Sr2InGe3 in Pnma by DFT-r2SCAN -> enthalpy of formation -0.58 eV atom⁻¹
NiCr₃ in Cmmm, no. 65 by DFT-r2SCAN -> computed bandgap 0.00 eV
Al₂Fe₃Th in P6/mmm, no. 191 by DFT-r2SCAN -> magnetic moment per atom 0.00 μB/atom
AuCu₄Th in F4̄3m, no. 216 by DFT-PBEsol -> shear elastic modulus 47 GPa, tensile modulus 128 GPa
MgCrO₄ (magnesium chromate(VI)) in Cmcm, no. 63, (011) surface plane by DFT-r2SCAN -> ΔE_H* (anion site) -0.60 eV
ordered CdSe₀.₂S₀.₈ in R3m, no. 160 by r2SCAN+rVV10 -> hydrogenic donor ionization energy E_D 24.3 meV, effective donor Bohr radius a_D 32.3 angstrom, effective static dielectric constant seen by a point charge 9.1
W₁₇TaZn₁₈N₃₆ in P6̄m2, no. 187 by DFT-r2SCAN -> shear elastic modulus 122 GPa, tensile modulus 321 GPa
InMg₂AgSe₄ in Pmn2₁, no. 31, (110) surface plane by DFT-r2SCAN -> surface energy γ 0.37 J/m²
KAlO2 in Fd-3m by r2SCAN+rVV10 -> density ρ 2.58 g/cm³, energy relative to the most stable decomposition products 90 meV atom⁻¹, cohesive energy 5.35 eV atom⁻¹
AlSiTe3 in P-31m by DFT-HSE06 -> computed bandgap 1.72 eV
Zr₃N₂ in R3̄c, no. 167 by r2SCAN+rVV10 -> magnetic moment per atom 0.00 μB/atom
MgCd2Te3 in Cc by r2SCANh -> magnetic moment per atom 0.00 μB/atom
NpAs₂ (neptunium diarsenide) in P4/nmm, no. 129 by r2SCAN+rVV10 -> max. atomic moment 3.09 μB, μ_0M 0.00 T, magnitude of the spin polarization at the Fermi level 0.00 %, E(lowest non-FM order) − E(FM) -13 meV per magnetic atom [measured: ordered moment 1.45 μB (single crystal, for Np, ferromagnetic phase below 18 K, moments along c, neutron diffraction)]
NaYO₂ (sodium yttrium oxide) in R3̄m, no. 166 by DFT-r2SCAN -> high-frequency dielectric constant ε_∞ (r2SCAN) 3.35
Hf₄BN₃ in Cmcm, no. 63 by DFT-r2SCAN -> density ρ 13.37 g/cm³, energy relative to the most stable decomposition products 51 meV atom⁻¹, cohesive energy 7.37 eV atom⁻¹, DOS at the Fermi level 0.30 per eV per atom
UYTe₆ in Amm2, no. 38 by r2SCAN+rVV10 (remark: the magnetic order is undecided) -> max. atomic moment 2.55 μB, μ_0M 0.12 T, magnitude of the spin polarization at the Fermi level 52 %